* Ni₂CoMn [Pmmm, orthorhombic], -0.8% biaxial strain in the (001) plane: LDA (remark: not the ground state; doubtful) energy difference ΔE with respect to the unstrained lattice 2.136 meV/atom, ⟨σ∥⟩ (tension positive) -4.074 GPa
* NbCu₄Li₃O₈ [C2/m, monoclinic], -2.4% uniaxial strain along [001]: MACE-MPA-0 (machine-learned potential) energy difference ΔE with respect to the unstrained lattice 2.911 meV/atom, σ_uniaxial (tensile > 0) -3.940 GPa
* GeSb2SeTe3, sheet, +3.6% uniaxial strain in its plane, at right angles to a shortest lattice vector: PBE energy difference ΔE with respect to the unstrained lattice 6.389 meV/atom, uniaxial stress (tension positive) 2.560 N/m
* InAl2P3 [Pmm2], +2% uniaxial strain along [010]: MACE-MPA-0 (machine-learned potential) energy difference ΔE with respect to the unstrained lattice 3.080 meV/atom, σ_uniaxial (tensile > 0) 2.181 GPa
* Nb₂CN [Imma, orthorhombic], +1% uniaxial strain along [100], other dimensions held: PET-OMat-S (machine-learned potential) energy difference ΔE with respect to the unstrained lattice 2.026 meV/atom, σ_uniaxial (tensile > 0) 5.584 GPa
* Sn₄ZnCdO₁₀ [Amm2, orthorhombic], -1% biaxial strain in the (010) plane: r2SCAN energy difference ΔE with respect to the unstrained lattice 2.300 meV/atom, ⟨σ∥⟩ (tension positive) -2.554 GPa
* Si₆Ge₅C [Cm, monoclinic], +1.8% shear strain between [001] and [010]: GFN1-xTB (tight binding) energy difference ΔE with respect to the unstrained lattice 1.033 meV/atom, τ 0.895 GPa
* Al₂TiLa₃O₉ [Cmmm, orthorhombic], -0.8% biaxial strain in the (001) plane: SevenNet-0 (machine-learned potential) energy difference ΔE with respect to the unstrained lattice 1.268 meV/atom, ⟨σ∥⟩ (tension positive) -2.220 GPa
* titanium monosilicide [Cmmm, orthorhombic], -2.4% biaxial strain in the (100) plane: PBEsol (remark: doubtful) energy difference ΔE with respect to the unstrained lattice 8.812 meV/atom
* α-quartz germanium oxide, -0.75% uniaxial strain along [1-100]: WC energy difference ΔE with respect to the unstrained lattice 0.086 meV/atom, σ_uniaxial (tensile > 0) -0.288 GPa
* cubic Laves phase PbAu₂, +1% biaxial strain in the (001) plane: EAM (force field) energy difference ΔE with respect to the unstrained lattice 1.166 meV/atom, ⟨σ∥⟩ (tension positive) 0.876 GPa
* TaScCl₈ [P2, monoclinic], +2% biaxial strain in the (001) plane: HSE06 (remark: doubtful: it includes the strain energy of another functional's geometry) energy difference ΔE with respect to the unstrained lattice -3.825 meV/atom
* FeZn13 [C2/m], -0.8% biaxial strain in the (001) plane: PET-OMAD-S (machine-learned potential) energy difference ΔE with respect to the unstrained lattice 0.818 meV/atom, ⟨σ∥⟩ (tension positive) -1.193 GPa
* H₄SnN₂F₂ [C2/m, monoclinic], +1.5% shear strain between [001] and [010]: rev-vdW-DF2 energy difference ΔE with respect to the unstrained lattice 0.033 meV/atom, τ 0.067 GPa
* MoW₃O₁₂ [Pmm2, orthorhombic], -3% uniaxial strain along [010]: PBE (remark: doubtful: it includes the strain energy of another functional's geometry) energy difference ΔE with respect to the unstrained lattice 13.48 meV/atom
* Na₂Ag₂Cl₃Br [Pmm2, orthorhombic], +1.6% biaxial strain in the (001) plane: PET-OMAD-S (machine-learned potential) energy difference ΔE with respect to the unstrained lattice 1.832 meV/atom, ⟨σ∥⟩ (tension positive) 0.825 GPa